Calculated properties

cation-ordered wurtzite Zn3WN4 (temperature: 300, mass of: W, mass: 96.0) was studied in Boltzmann equation in r2SCAN, with W's mass set to 96, where its off-diagonal share of the phonon thermal conductivity at 300 K from r2SCAN Boltzmann transport with one atomic species assigned a different mass equals 0.85 %, its four-phonon contribution to the total scattering rate of heat-carrying phonons at 300 K with one element's mass modified (BTE, r2SCAN) equals 6.4 %, its phonon mean free path at 50% cumulative lattice thermal conductivity at 300 K (BTE, r2SCAN, one element's mass changed) equals 239.2 nm, its BTE-calculated LTC along the a axis at 300 K using r2SCAN with one element assigned a different mass equals 30.49 W/(m·K), its κ_L along b at 300 K (r2SCAN, phonon BTE, modified mass for one element) equals 28.64 W/(m·K) and its κ_ph ∥ c (300 K, phonon BTE, DFT-r2SCAN, modified mass for one element) equals 35.25 W/(m·K).
Within DFT-r2SCAN, the (1 0 0) sulvanite-type Cu3NbTe4 surface is found to have a specific surface energy of 0.41 J/m².